atomic F adsorbed on amorphous SiO2 with 2.1 OSiMe3 and 2.1 OH per nm², coverage of 0.69 nm⁻²
functional: r2SCAN+rVV10
remark: one small patch, and a learned potential made the glass; the surface is metastable, as it has a lower form; at best metastable, as a reacted form is lower in r2SCAN+rVV10; a bond of the surface opens
deformation energy of the surface: 5.56 eV
interaction energy (E_int) of the distorted fragments, adsorbate and surface: -7.34 eV
non-local dispersion part of the adsorption energy: -0.05 eV
ZPE change on adsorption: 0.07 eV
highest harmonic wavenumber of the adsorbate: 938 1/cm

tBuNH2 adsorbed on amorphous Al2O3 with 7.2 OH per nm², coverage 0.90 × 10¹⁴ cm⁻², molecular state
functional: r2SCAN+rVV10
remark: one small patch, and a learned potential made the glass; the surface is metastable, as it has a lower form
deformation energy of the surface: 0.57 eV
adsorbate contribution to the deformation energy: 0.05 eV
interaction energy (E_int) of the distorted fragments, adsorbate and surface: -2.09 eV
non-local dispersion part of the adsorption energy: -0.36 eV

TiI4 on p(2×2)-O/Ru(0001), 0.25 ML O in hcp hollows, coverage 0.99 × 10¹⁴ cm⁻², molecular state
functional: r2SCAN+rVV10
remark: partly dissociated, with a bond stretched by over 18%; at best metastable, as a reacted form is lower in r2SCAN+rVV10; a bond of the surface opens
deformation energy of the surface: 1.79 eV
adsorbate contribution to the deformation energy: 3.24 eV
interaction energy (E_int) of the distorted fragments, adsorbate and surface: -9.77 eV
non-local dispersion part of the adsorption energy: -1.20 eV
ZPE change on adsorption: 0.02 eV
highest harmonic wavenumber of the adsorbate: 650 1/cm

CF4/c-TaN(100), clean surface, distorted, coverage 0.65 × 10¹⁴ cm⁻², molecular state
functional: r2SCAN+rVV10
remark: the program warned about an electronic state; the thin slab distorts; the surface is metastable, as it has a lower form; at best metastable, as a reacted form is lower in r2SCAN+rVV10
deformation energy of the surface: 0.00 eV
adsorbate contribution to the deformation energy: 0.01 eV
interaction energy (E_int) of the distorted fragments, adsorbate and surface: -0.34 eV
non-local dispersion part of the adsorption energy: -0.23 eV
ZPE change on adsorption: 0.01 eV
highest harmonic wavenumber of the adsorbate: 1257 1/cm

HCl/Si(111):F, with each top-layer Si bonded to a single F, coverage 0.87 × 10¹⁴ cm⁻², molecular state
functional: r2SCAN+rVV10
remark: an idealized termination
deformation energy of the surface: 0.00 eV
adsorbate contribution to the deformation energy: 0.00 eV
interaction energy (E_int) of the distorted fragments, adsorbate and surface: -0.11 eV
non-local dispersion part of the adsorption energy: -0.07 eV
ZPE change on adsorption: 0.02 eV
highest harmonic wavenumber of the adsorbate: 2957 1/cm

H2O adsorbed on a bare NiAl(110) slab, coverage 1.08 × 10¹⁴ cm⁻², molecular state
functional: r2SCAN+rVV10
deformation energy of the surface: 0.05 eV
adsorbate contribution to the deformation energy: 0.02 eV
interaction energy (E_int) of the distorted fragments, adsorbate and surface: -0.71 eV
non-local dispersion part of the adsorption energy: -0.12 eV
ZPE change on adsorption: 0.08 eV
highest harmonic wavenumber of the adsorbate: 3724 1/cm

SF4 on the bare p(2×2)-reconstructed Ge(100) surface with buckled dimers, coverage 0.78 × 10¹⁴ cm⁻², molecular state
functional: r2SCAN+rVV10
remark: at best metastable, as a reacted form is lower in r2SCAN+rVV10
deformation energy of the surface: 0.05 eV
adsorbate contribution to the deformation energy: 0.17 eV
interaction energy (E_int) of the distorted fragments, adsorbate and surface: -0.77 eV
non-local dispersion part of the adsorption energy: -0.27 eV
ZPE change on adsorption: -0.01 eV
highest harmonic wavenumber of the adsorbate: 789 1/cm

N2 adsorbed on a free monolayer of h-BN, coverage 0.74 per nm², intact
functional: r2SCAN+rVV10
deformation energy of the surface: 0.00 eV
adsorbate contribution to the deformation energy: 0.00 eV
interaction energy (E_int) of the distorted fragments, adsorbate and surface: -0.11 eV
non-local dispersion part of the adsorption energy: -0.07 eV
ZPE change on adsorption: 0.01 eV
highest harmonic wavenumber of the adsorbate: 2423 1/cm

ZnEt2 adsorbed on fluorinated bixbyite Y2O3(111), with 3.1 bridging F per nm², coverage 0.52 × 10¹⁴ cm⁻², molecular state
functional: r2SCAN+rVV10
deformation energy of the surface: 0.19 eV
adsorbate contribution to the deformation energy: 0.42 eV
interaction energy (E_int) of the distorted fragments, adsorbate and surface: -1.99 eV
non-local dispersion part of the adsorption energy: -0.48 eV

NH3/Ti(0001), clean surface, coverage 0.84 × 10¹⁴ cm⁻², molecular state
functional: r2SCAN+rVV10
remark: the slab's magnetism is unchecked; the slab's magnetism is probably much exaggerated
deformation energy of the surface: 0.17 eV
adsorbate contribution to the deformation energy: 0.00 eV
interaction energy (E_int) of the distorted fragments, adsorbate and surface: -1.17 eV
non-local dispersion part of the adsorption energy: -0.13 eV
ZPE change on adsorption: 0.08 eV
highest harmonic wavenumber of the adsorbate: 3539 1/cm

SiMe2(NMe2)2 adsorbed on hydroxylated anatase TiO2(001), with 4.7 terminal OH per nm², coverage 0.78 per nm², intact
functional: r2SCAN+rVV10
remark: the real surface's reconstruction is left out; at best metastable, as a reacted form is lower in r2SCAN+rVV10
deformation energy of the surface: 0.74 eV
adsorbate contribution to the deformation energy: 0.34 eV
interaction energy (E_int) of the distorted fragments, adsorbate and surface: -2.05 eV
non-local dispersion part of the adsorption energy: -0.62 eV

SiMe3(NEt2) adsorbed on amorphous Si3N4 with 4.3 NH2 and 4.3 NH per nm², coverage 0.86 per nm², intact
functional: r2SCAN+rVV10
remark: one small patch, and a learned potential made the glass; the surface is metastable, as it has a lower form
deformation energy of the surface: 0.08 eV
adsorbate contribution to the deformation energy: 0.08 eV
interaction energy (E_int) of the distorted fragments, adsorbate and surface: -0.95 eV
non-local dispersion part of the adsorption energy: -0.55 eV

H2Se adsorbed on Si0.5Ge0.5(100)-(2×1), with one H on each dimer atom, coverage 0.82 per nm², intact
functional: r2SCAN+rVV10
remark: one random arrangement of the alloy
deformation energy of the surface: 0.01 eV
adsorbate contribution to the deformation energy: 0.00 eV
interaction energy (E_int) of the distorted fragments, adsorbate and surface: -0.23 eV
non-local dispersion part of the adsorption energy: -0.16 eV
ZPE change on adsorption: 0.04 eV
highest harmonic wavenumber of the adsorbate: 2413 1/cm

Si2H6 on hydroxylated wz-ZnO(10-10) (3.0 terminal OH, 3.0 bridging OH, 3.0 H2O per nm²), coverage 0.75 × 10¹⁴ cm⁻², molecular state
functional: r2SCAN+rVV10
deformation energy of the surface: 0.01 eV
adsorbate contribution to the deformation energy: 0.05 eV
interaction energy (E_int) of the distorted fragments, adsorbate and surface: -0.55 eV
non-local dispersion part of the adsorption energy: -0.28 eV

PH3 precursor or reactant on a fluorinated monoclinic HfO2(-111) surface with 18.3 fluorine atoms per nm², coverage 0.76 × 10¹⁴ cm⁻², molecular state
functional: r2SCAN+rVV10
remark: the surface is metastable, as it has a lower form; a bond of the surface opens
deformation energy of the surface: 0.44 eV
adsorbate contribution to the deformation energy: 0.09 eV
interaction energy (E_int) of the distorted fragments, adsorbate and surface: -1.21 eV
non-local dispersion part of the adsorption energy: -0.22 eV
ZPE change on adsorption: 0.10 eV
highest harmonic wavenumber of the adsorbate: 2485 1/cm

SiMe3(NHSiMe3) adsorbed on bare amorphous InGaZnO4, coverage 0.86 per nm², intact
functional: r2SCAN+rVV10
remark: one small patch, and a learned potential made the glass; a bond of the surface opens
deformation energy of the surface: 1.00 eV
adsorbate contribution to the deformation energy: 0.51 eV
interaction energy (E_int) of the distorted fragments, adsorbate and surface: -3.75 eV
non-local dispersion part of the adsorption energy: -0.79 eV